Relaxed structures from a DFT study of In on Si's site next to Te on Si's site in Si (Fd-3m)

They can include metastable forms and reference structures, such as a clean host or a free molecule. Learned potentials proposed many of the starting structures, and made any amorphous part.

A periodic cell (InSi214Te, net moment 1 μB), relaxed in HSE06:
216
Lattice="16.3327 0 0 0 0 16.3327 0 -16.3327 0" pbc="T T T"
Si 11.569 -15.651 0.68
Si 0.684 -15.65 0.685
Si 6.133 -15.648 0.684
Si 3.408 -12.926 0.682
Si 8.848 -12.929 0.679
Si 14.29 -12.93 0.68
Si 0.683 -10.204 0.684
Si 6.126 -10.207 0.681
Si 11.568 -10.209 0.679
Si 3.405 -7.485 0.685
Si 8.846 -7.487 0.681
Si 14.287 -7.494 0.684
Si 0.681 -4.767 0.685
Si 6.124 -4.766 0.685
Si 11.565 -4.769 0.683
Si 3.407 -2.041 0.685
Si 8.844 -2.043 0.684
Si 14.289 -2.045 0.686
Si 4.769 -14.287 2.039
Si 10.209 -14.289 2.039
Si 15.652 -14.287 2.04
Si 2.047 -11.556 2.033
Si 7.487 -11.568 2.04
Si 12.929 -11.57 2.039
Si 15.65 -8.855 2.033
Si 4.766 -8.845 2.043
Si 10.207 -8.848 2.04
Si 2.044 -6.125 2.045
Si 7.484 -6.127 2.043
Si 12.927 -6.13 2.039
Si 4.765 -3.404 2.044
Si 10.196 -3.407 2.033
Si 15.651 -3.405 2.042
Si 2.045 -0.679 2.042
Si 7.494 -0.678 2.033
Si 12.927 -0.68 2.04
Si 14.291 -15.652 3.399
Si 3.409 -15.648 3.396
Si 8.843 -15.648 3.394
Si 0.681 -12.906 3.379
Si 6.126 -12.927 3.401
Si 11.569 -12.93 3.399
Si 3.405 -10.203 3.403
Si 8.846 -10.207 3.401
Si 14.287 -10.204 3.394
Si 0.681 -7.505 3.383
Si 6.122 -7.483 3.405
Si 11.566 -7.487 3.401
Si 3.398 -4.758 3.41
Si 8.843 -4.766 3.403
Si 14.287 -4.769 3.396
Si 0.682 -2.043 3.399
Si 6.144 -2.042 3.383
Si 11.546 -2.042 3.379
Si 2.045 -14.254 4.726
Si 15.654 -11.554 4.749
Si 15.651 -6.157 4.731
Si 12.894 -3.405 4.727
Si 4.797 -0.679 4.731
Si 10.194 -0.682 4.749
Si 7.488 -14.287 4.758
Si 12.93 -14.291 4.759
Si 4.767 -11.564 4.761
Si 10.209 -11.569 4.76
Si 2.044 -8.843 4.763
Si 7.484 -8.845 4.761
Si 12.927 -8.849 4.759
Si 4.761 -6.121 4.767
Si 10.203 -6.127 4.761
Si 2.035 -3.396 4.773
Si 7.483 -3.404 4.763
Si 15.654 -0.681 4.756
Si 0.695 -15.613 6.069
Si 6.131 -15.648 6.119
Si 11.549 -15.645 6.107
Si 3.407 -12.924 6.12
Si 8.845 -12.926 6.119
Si 14.285 -12.909 6.106
Si 0.681 -10.203 6.121
Si 6.124 -10.203 6.122
Si 11.565 -10.206 6.119
Si 3.398 -7.478 6.13
Si 8.843 -7.485 6.122
Si 14.287 -7.492 6.119
Si 0.659 -4.8 6.088
Si 6.118 -4.758 6.13
Si 11.564 -4.768 6.121
Si 14.253 -2.056 6.069
Si 3.44 -2.02 6.087
Si 8.842 -2.041 6.121
Si 15.68 -14.251 7.44
Si 15.509 -3.522 7.367
Si 12.891 -0.708 7.441
Si 2.162 -0.536 7.366
Si 4.801 -14.254 7.483
Si 10.2 -14.288 7.483
Si 2.048 -11.559 7.479
Si 7.495 -11.556 7.481
Si 12.927 -11.56 7.482
Si 10.196 -8.855 7.481
Si 4.765 -8.843 7.484
Si 15.651 -8.846 7.483
Si 12.894 -6.161 7.483
Si 2.035 -6.115 7.492
Si 7.483 -6.125 7.484
Si 4.754 -3.396 7.492
Si 10.199 -3.409 7.479
Si 7.485 -0.679 7.483
Si 14.113 -15.474 8.675
In 0.854 -2.214 8.673
Si 3.459 -15.613 8.832
Si 8.842 -15.65 8.843
Si 0.684 -12.912 8.843
Si 6.149 -12.906 8.846
Si 11.539 -12.899 8.835
Si 3.407 -10.203 8.846
Si 8.844 -10.204 8.845
Si 14.289 -10.203 8.843
Si 0.682 -7.489 8.845
Si 6.144 -7.505 8.846
Si 11.546 -7.509 8.846
Si 8.842 -4.767 8.847
Si 14.253 -4.819 8.833
Si 6.129 -2.043 8.845
Si 11.551 -2.045 8.844
Si 3.44 -4.8 8.868
Si 2.087 -14.251 10.18
Si 7.488 -14.287 10.208
Si 12.876 -14.237 10.217
Si 4.779 -11.554 10.206
Si 10.194 -11.554 10.21
Si 15.654 -11.558 10.206
Si 7.494 -8.854 10.21
Si 2.045 -8.846 10.209
Si 12.927 -8.848 10.208
Si 4.796 -6.157 10.209
Si 10.193 -6.139 10.206
Si 15.653 -6.132 10.207
Si 7.485 -3.405 10.209
Si 12.89 -3.448 10.181
Si 4.772 -0.681 10.207
Si 10.197 -0.682 10.206
Te 15.546 -0.575 10.314
Si 2.161 -3.522 10.352
Si 6.129 -15.652 11.569
Si 11.561 -15.655 11.566
Si 3.421 -12.909 11.575
Si 8.847 -12.93 11.57
Si 14.295 -12.922 11.566
Si 0.684 -10.203 11.571
Si 6.134 -10.204 11.573
Si 11.569 -10.208 11.57
Si 3.408 -7.492 11.573
Si 8.843 -7.494 11.573
Si 14.291 -7.489 11.569
Si 0.695 -4.819 11.607
Si 6.131 -4.769 11.573
Si 11.548 -4.782 11.575
Si 3.458 -2.056 11.607
Si 8.842 -2.045 11.571
Si 0.853 -15.474 11.747
Si 14.113 -2.213 11.747
Si 4.768 -14.291 12.93
Si 10.208 -14.29 12.931
Si 2.045 -11.56 12.933
Si 7.489 -11.57 12.932
Si 12.929 -11.569 12.931
Si 4.769 -8.849 12.933
Si 10.209 -8.849 12.932
Si 15.652 -8.848 12.933
Si 7.488 -6.13 12.933
Si 12.93 -6.129 12.93
Si 10.2 -3.406 12.933
Si 7.488 -0.68 12.933
Si 15.643 -14.237 12.984
Si 2.045 -6.161 12.966
Si 4.801 -3.405 12.966
Si 15.68 -3.448 12.97
Si 2.087 -0.708 12.969
Si 12.876 -0.671 12.984
Si 8.847 -15.651 14.291
Si 14.294 -15.655 14.299
Si 3.421 -15.645 14.312
Si 0.692 -12.899 14.321
Si 6.129 -12.93 14.291
Si 11.571 -12.932 14.289
Si 3.408 -10.206 14.295
Si 8.848 -10.209 14.292
Si 14.29 -10.208 14.291
Si 0.681 -7.509 14.314
Si 6.126 -7.487 14.294
Si 11.569 -7.49 14.291
Si 3.407 -4.768 14.296
Si 8.845 -4.769 14.295
Si 14.285 -4.782 14.312
Si 11.538 -2.053 14.322
Si 0.684 -2.045 14.309
Si 6.149 -2.042 14.314
Si 2.045 -14.288 15.66
Si 7.489 -14.289 15.651
Si 12.929 -14.29 15.652
Si 4.768 -11.569 15.651
Si 10.209 -11.57 15.651
Si 15.65 -11.554 15.667
Si 2.047 -8.855 15.664
Si 7.487 -8.848 15.653
Si 12.929 -8.849 15.651
Si 4.767 -6.127 15.657
Si 10.209 -6.128 15.651
Si 15.654 -6.139 15.667
Si 2.048 -3.409 15.661
Si 7.495 -3.407 15.664
Si 12.927 -3.406 15.66
Si 4.779 -0.682 15.666
Si 10.194 -0.678 15.667
Si 15.654 -0.682 15.663

A periodic cell (InSi214Te, charge +1), relaxed in HSE06:
216
Lattice="16.3327 0 0 0 0 16.3327 0 -16.3327 0" pbc="T T T"
Si 0.681 -15.647 0.679
Si 6.137 -15.647 0.689
Si 11.567 -15.649 0.679
Si 3.406 -12.925 0.682
Si 8.848 -12.927 0.679
Si 14.288 -12.928 0.679
Si 0.682 -10.197 0.691
Si 6.126 -10.207 0.681
Si 11.566 -10.209 0.679
Si 3.405 -7.486 0.682
Si 8.846 -7.487 0.681
Si 14.286 -7.498 0.689
Si 0.681 -4.768 0.681
Si 6.125 -4.766 0.682
Si 11.564 -4.767 0.682
Si 3.407 -2.042 0.681
Si 8.836 -2.043 0.691
Si 14.287 -2.042 0.679
Si 4.769 -14.284 2.039
Si 10.208 -14.287 2.038
Si 15.651 -14.287 2.038
Si 2.046 -11.563 2.04
Si 7.487 -11.567 2.04
Si 12.926 -11.569 2.038
Si 4.765 -8.847 2.042
Si 10.207 -8.848 2.04
Si 15.649 -8.848 2.041
Si 2.043 -6.126 2.04
Si 7.486 -6.126 2.042
Si 12.924 -6.13 2.039
Si 4.765 -3.403 2.04
Si 10.202 -3.407 2.04
Si 15.648 -3.406 2.034
Si 2.045 -0.676 2.034
Si 7.487 -0.677 2.041
Si 12.926 -0.68 2.038
Si 3.406 -15.648 3.392
Si 8.838 -15.647 3.39
Si 14.283 -15.644 3.395
Si 0.677 -12.918 3.392
Si 6.125 -12.926 3.402
Si 11.565 -12.926 3.398
Si 3.405 -10.206 3.402
Si 8.846 -10.207 3.401
Si 14.286 -10.199 3.39
Si 0.685 -7.499 3.389
Si 6.126 -7.487 3.401
Si 11.565 -7.486 3.402
Si 3.408 -4.769 3.397
Si 8.845 -4.766 3.402
Si 14.287 -4.767 3.392
Si 0.68 -2.041 3.385
Si 6.138 -2.046 3.389
Si 11.557 -2.037 3.392
Si 2.052 -14.273 4.745
Si 15.651 -11.546 4.741
Si 15.64 -6.156 4.732
Si 2.039 -3.4 4.742
Si 12.912 -3.412 4.745
Si 4.795 -0.668 4.732
Si 10.185 -0.679 4.741
Si 15.652 -0.68 4.741
Si 7.489 -14.284 4.758
Si 12.924 -14.285 4.759
Si 4.766 -11.565 4.761
Si 10.206 -11.567 4.761
Si 2.042 -8.848 4.762
Si 7.486 -8.847 4.762
Si 12.924 -8.849 4.758
Si 4.765 -6.126 4.762
Si 10.204 -6.127 4.761
Si 7.488 -3.403 4.762
Si 0.65 -15.611 6.089
Si 6.135 -15.648 6.121
Si 11.532 -15.648 6.089
Si 3.403 -12.922 6.124
Si 8.845 -12.925 6.122
Si 14.287 -12.893 6.089
Si 0.681 -10.207 6.12
Si 6.125 -10.206 6.122
Si 11.564 -10.206 6.121
Si 3.408 -7.491 6.119
Si 8.845 -7.486 6.122
Si 14.287 -7.496 6.121
Si 0.701 -4.819 6.069
Si 6.13 -4.769 6.119
Si 11.561 -4.764 6.124
Si 3.459 -2.062 6.069
Si 8.846 -2.042 6.12
Si 14.25 -2.011 6.089
Si 15.518 -3.561 7.327
Si 2.2 -0.546 7.327
Si 4.783 -14.273 7.476
Si 10.202 -14.284 7.483
Si 15.638 -14.232 7.45
Si 2.041 -11.565 7.486
Si 7.488 -11.563 7.482
Si 12.923 -11.563 7.483
Si 15.648 -8.854 7.483
Si 4.765 -8.848 7.485
Si 10.202 -8.849 7.482
Si 2.039 -6.146 7.488
Si 7.488 -6.126 7.485
Si 12.912 -6.143 7.476
Si 4.785 -3.4 7.488
Si 10.204 -3.402 7.486
Si 7.493 -0.676 7.483
Si 12.871 -0.666 7.45
Si 14.16 -15.521 8.702
Si 8.848 -15.647 8.847
Si 0.678 -12.919 8.849
Si 11.531 -12.892 8.846
Si 3.407 -10.207 8.847
Si 8.836 -10.197 8.845
Si 14.287 -10.209 8.847
Si 0.68 -7.503 8.848
Si 6.138 -7.499 8.842
Si 3.459 -4.819 8.827
Si 8.846 -4.768 8.847
Te 0.748 -2.108 8.78
Si 6.142 -2.041 8.848
Si 11.558 -2.039 8.849
Si 3.438 -15.611 8.877
Si 6.135 -12.918 8.851
Si 11.557 -7.496 8.851
Si 14.25 -4.799 8.877
Si 7.49 -14.287 10.209
Si 2.077 -14.232 10.222
Si 12.884 -14.245 10.19
Si 15.649 -11.564 10.211
Si 4.786 -11.546 10.209
Si 10.185 -11.546 10.21
Si 2.045 -8.854 10.212
Si 12.926 -8.851 10.209
Si 7.487 -8.848 10.211
Si 4.795 -6.156 10.22
Si 10.185 -6.147 10.209
Si 15.652 -6.147 10.208
Si 7.493 -3.406 10.212
Si 12.871 -3.438 10.222
Si 4.786 -0.68 10.208
Si 10.203 -0.677 10.211
Si 2.2 -3.561 10.342
In 15.437 -0.465 10.424
Si 11.575 -15.656 11.565
Si 6.132 -15.644 11.577
Si 3.438 -12.893 11.573
Si 8.848 -12.928 11.572
Si 14.295 -12.936 11.565
Si 0.681 -10.209 11.573
Si 6.137 -10.199 11.574
Si 11.567 -10.209 11.572
Si 3.406 -7.496 11.573
Si 8.838 -7.498 11.574
Si 14.283 -7.493 11.577
Si 0.65 -4.799 11.61
Si 6.135 -4.767 11.573
Si 11.532 -4.799 11.573
Si 3.438 -2.011 11.61
Si 8.848 -2.041 11.573
Si 0.826 -15.521 11.7
Si 14.16 -2.187 11.7
Si 4.768 -14.285 12.936
Si 10.213 -14.294 12.927
Si 2.045 -11.563 12.937
Si 7.489 -11.569 12.934
Si 12.933 -11.574 12.927
Si 10.208 -8.85 12.934
Si 15.651 -8.851 12.934
Si 4.769 -8.849 12.936
Si 2.051 -6.143 12.948
Si 7.489 -6.13 12.936
Si 12.924 -6.129 12.936
Si 4.783 -3.412 12.948
Si 10.202 -3.405 12.937
Si 7.49 -0.68 12.934
Si 15.67 -14.245 12.976
Si 15.638 -3.438 12.989
Si 2.077 -0.666 12.989
Si 12.884 -0.699 12.976
Si 14.295 -15.656 14.285
Si 3.438 -15.648 14.328
Si 8.848 -15.649 14.293
Si 0.681 -12.892 14.329
Si 6.129 -12.926 14.295
Si 11.571 -12.932 14.289
Si 3.406 -10.206 14.296
Si 8.848 -10.209 14.294
Si 14.288 -10.209 14.293
Si 0.677 -7.496 14.303
Si 6.125 -7.486 14.295
Si 11.565 -7.49 14.295
Si 3.403 -4.764 14.299
Si 8.845 -4.767 14.296
Si 14.287 -4.799 14.329
Si 0.678 -2.039 14.302
Si 6.135 -2.037 14.303
Si 11.531 -2.042 14.329
Si 12.933 -14.294 15.647
Si 2.045 -14.284 15.658
Si 7.489 -14.287 15.652
Si 4.766 -11.567 15.654
Si 10.21 -11.57 15.65
Si 15.65 -11.546 15.675
Si 12.926 -8.85 15.652
Si 2.046 -8.849 15.658
Si 7.487 -8.848 15.654
Si 4.766 -6.127 15.656
Si 10.206 -6.127 15.654
Si 15.651 -6.147 15.675
Si 2.041 -3.402 15.656
Si 7.488 -3.407 15.658
Si 12.923 -3.405 15.658
Si 4.786 -0.679 15.675
Si 10.185 -0.678 15.675
Si 15.649 -0.677 15.657

A periodic cell (InSi214Te, charge +1), relaxed in HSE06:
216
Lattice="16.3327 0 0 0 0 16.3327 0 -16.3327 0" pbc="T T T"
Si 11.567 -15.65 0.683
Si 0.684 -15.648 0.688
Si 6.13 -15.647 0.683
Si 3.409 -12.924 0.684
Si 8.846 -12.927 0.681
Si 14.29 -12.927 0.683
Si 0.683 -10.206 0.682
Si 6.126 -10.206 0.682
Si 11.567 -10.207 0.681
Si 3.406 -7.485 0.684
Si 8.845 -7.486 0.682
Si 14.286 -7.49 0.683
Si 0.681 -4.766 0.685
Si 6.124 -4.766 0.684
Si 11.563 -4.769 0.684
Si 3.406 -2.041 0.685
Si 8.846 -2.044 0.682
Si 14.287 -2.045 0.688
Si 4.768 -14.287 2.04
Si 10.207 -14.288 2.041
Si 15.651 -14.286 2.041
Si 2.047 -11.555 2.034
Si 7.486 -11.567 2.041
Si 12.927 -11.568 2.041
Si 15.65 -8.856 2.032
Si 4.766 -8.844 2.044
Si 10.206 -8.846 2.041
Si 2.045 -6.125 2.043
Si 7.484 -6.126 2.043
Si 12.926 -6.128 2.04
Si 4.765 -3.405 2.044
Si 10.195 -3.407 2.034
Si 15.652 -3.406 2.043
Si 2.046 -0.679 2.043
Si 7.496 -0.678 2.031
Si 12.925 -0.679 2.041
Si 14.291 -15.652 3.399
Si 3.409 -15.648 3.397
Si 8.845 -15.647 3.397
Si 0.682 -12.907 3.38
Si 6.126 -12.927 3.402
Si 11.566 -12.927 3.399
Si 3.406 -10.203 3.403
Si 8.845 -10.206 3.402
Si 14.287 -10.205 3.398
Si 0.682 -7.508 3.38
Si 6.123 -7.483 3.405
Si 11.566 -7.486 3.402
Si 3.399 -4.76 3.408
Si 8.843 -4.766 3.403
Si 14.288 -4.769 3.397
Si 0.684 -2.044 3.398
Si 6.147 -2.043 3.38
Si 11.546 -2.042 3.38
Si 2.045 -14.254 4.727
Si 15.651 -6.161 4.726
Si 12.894 -3.406 4.727
Si 4.801 -0.679 4.726
Si 7.487 -14.287 4.76
Si 12.929 -14.289 4.756
Si 4.767 -11.564 4.76
Si 10.207 -11.567 4.76
Si 15.656 -11.557 4.753
Si 2.044 -8.844 4.762
Si 7.484 -8.844 4.761
Si 12.926 -8.848 4.76
Si 4.761 -6.122 4.766
Si 10.203 -6.127 4.76
Si 2.037 -3.398 4.77
Si 7.484 -3.405 4.762
Si 10.197 -0.683 4.753
Si 15.654 -0.682 4.753
Si 0.694 -15.616 6.066
Si 6.13 -15.648 6.119
Si 11.55 -15.641 6.107
Si 3.408 -12.924 6.119
Si 8.844 -12.924 6.119
Si 14.281 -12.91 6.107
Si 0.681 -10.203 6.121
Si 6.124 -10.203 6.121
Si 11.563 -10.204 6.119
Si 3.399 -7.479 6.128
Si 8.843 -7.485 6.121
Si 14.288 -7.491 6.119
Si 0.662 -4.808 6.08
Si 6.119 -4.76 6.128
Si 11.564 -4.768 6.119
Si 14.255 -2.054 6.067
Si 3.448 -2.022 6.079
Si 8.843 -2.041 6.121
Si 15.683 -14.255 7.445
Si 15.507 -3.532 7.356
Si 12.894 -0.71 7.446
Si 2.172 -0.534 7.355
Si 4.801 -14.254 7.482
Si 10.197 -14.286 7.482
Si 2.05 -11.56 7.478
Si 7.494 -11.555 7.481
Si 12.926 -11.558 7.483
Si 10.195 -8.854 7.481
Si 4.765 -8.844 7.483
Si 15.652 -8.845 7.482
Si 12.894 -6.161 7.482
Si 2.037 -6.118 7.49
Si 7.484 -6.125 7.483
Si 4.757 -3.398 7.49
Si 10.2 -3.41 7.478
Si 7.484 -0.679 7.482
In 0.896 -2.256 8.633
Si 14.132 -15.493 8.714
Si 3.461 -15.616 8.833
Si 8.839 -15.648 8.843
Si 0.68 -12.906 8.847
Si 6.148 -12.907 8.846
Si 11.537 -12.898 8.835
Si 3.406 -10.203 8.847
Si 8.846 -10.206 8.844
Si 14.287 -10.2 8.843
Si 0.684 -7.49 8.844
Si 6.147 -7.508 8.845
Si 11.546 -7.508 8.846
Si 8.843 -4.766 8.847
Si 14.255 -4.821 8.833
Si 6.129 -2.044 8.844
Si 11.546 -2.04 8.848
Si 3.448 -4.808 8.865
Si 2.082 -14.255 10.177
Si 7.486 -14.286 10.209
Si 12.874 -14.234 10.229
Si 4.775 -11.557 10.204
Si 10.194 -11.554 10.213
Si 15.652 -11.551 10.208
Si 7.496 -8.856 10.21
Si 2.046 -8.845 10.209
Si 12.925 -8.847 10.209
Si 4.801 -6.161 10.209
Si 10.197 -6.135 10.204
Si 15.654 -6.135 10.206
Si 7.484 -3.406 10.208
Si 12.894 -3.442 10.178
Si 4.774 -0.682 10.206
Si 10.19 -0.68 10.208
Te 15.584 -0.612 10.276
Si 2.172 -3.533 10.354
Si 6.128 -15.652 11.569
Si 11.547 -15.653 11.567
Si 3.42 -12.91 11.579
Si 8.845 -12.927 11.57
Si 14.293 -12.908 11.567
Si 0.684 -10.2 11.573
Si 6.13 -10.205 11.574
Si 11.567 -10.205 11.57
Si 3.409 -7.491 11.572
Si 8.845 -7.49 11.574
Si 14.291 -7.489 11.569
Si 0.694 -4.822 11.605
Si 6.13 -4.769 11.572
Si 11.55 -4.78 11.579
Si 3.461 -2.054 11.605
Si 8.839 -2.045 11.573
Si 0.814 -15.493 11.728
Si 14.132 -2.174 11.728
Si 4.772 -14.29 12.931
Si 10.202 -14.284 12.936
Si 2.045 -11.558 12.934
Si 7.487 -11.568 12.933
Si 12.924 -11.562 12.936
Si 4.768 -8.848 12.934
Si 10.207 -8.847 12.933
Si 15.651 -8.847 12.935
Si 7.487 -6.128 12.934
Si 12.929 -6.132 12.931
Si 10.197 -3.405 12.934
Si 7.486 -0.679 12.935
Si 15.631 -14.234 12.986
Si 2.045 -6.161 12.966
Si 4.801 -3.406 12.966
Si 15.682 -3.442 12.966
Si 2.082 -0.71 12.966
Si 12.874 -0.659 12.986
Si 8.845 -15.65 14.293
Si 14.293 -15.653 14.313
Si 3.42 -15.641 14.31
Si 0.692 -12.898 14.323
Si 6.128 -12.927 14.294
Si 11.567 -12.928 14.293
Si 3.409 -10.204 14.297
Si 8.846 -10.207 14.293
Si 14.29 -10.205 14.293
Si 0.682 -7.508 14.314
Si 6.126 -7.486 14.294
Si 11.566 -7.488 14.294
Si 3.408 -4.768 14.296
Si 8.844 -4.769 14.297
Si 14.281 -4.78 14.31
Si 11.537 -2.052 14.323
Si 0.68 -2.04 14.314
Si 6.148 -2.042 14.314
Si 2.045 -14.286 15.663
Si 7.487 -14.288 15.653
Si 12.924 -14.284 15.658
Si 4.767 -11.567 15.653
Si 10.206 -11.567 15.654
Si 15.647 -11.554 15.666
Si 2.047 -8.854 15.665
Si 7.486 -8.846 15.654
Si 12.927 -8.847 15.653
Si 4.767 -6.127 15.657
Si 10.207 -6.128 15.653
Si 15.656 -6.135 15.663
Si 2.049 -3.41 15.66
Si 7.494 -3.407 15.665
Si 12.926 -3.405 15.663
Si 4.775 -0.683 15.663
Si 10.194 -0.675 15.666
Si 15.652 -0.68 15.67
